First-principles data

Cd$_2$HgSeTe$_2$ (Cmc2$_1$), Cl$_\text{Se}$ center, 1 out of 6
functional: PET-OMat-S (machine-learned potential)
ΔE$_{sub}$: -0.7 eV